am-InGaZnO4, O atom (bonded to 3 In and 1 Zn; 2.95 Å from the defect) at an O vacancy holding one H (charge -1; as H on metal; the missing O was bonded to 1 In, 1 Ga and 1 Zn; nearest metals Zn at 2.0 Å, In at 2.1 Å, Ga at 2.2 Å, Ga at 2.6 Å and Ga at 2.9 Å) | r²SCAN (remark: not checked against measurements; a learned potential made the glass; it may ionize in a larger cell; metals trap two of the electrons, and in HSE06 such forms are almost never as stable as charge +1; without the cell's charged background, about 0.2 eV higher per unit of positive charge; with the core hole its sign may differ) | initial-state O 1s binding-energy shift (relative to its element's mean in the defect-free film): -0.47 eV | initial-state O 1s binding-energy shift (relative to the same atom without the defect): 0.01 eV